Compound	Space group	Method	450 nm reflectance [%]	550 nm reflectance [%]	633 nm reflectance [%]	650 nm reflectance [%]
Sc2Zn16Al	R3m	DFT-r2SCAN	66	60	59	59